Simulation summary

According to rev-vdW-DF2, (CH3)2NNH2 on N(CH3)2/Mo(110) at a precoverage of 4.5 N(CH3)2/nm² (slab cell with a surface area of 1.12 nm²) (remark: the layer rearranges into a higher form than its reference, and a lower one may exist) has a shortest bond from adsorbate N to surface Mo of 2.37 Å, a longest C-N bond length within the adsorbate of 1.46 Å and a N-N bond length within the adsorbate of 1.45 Å.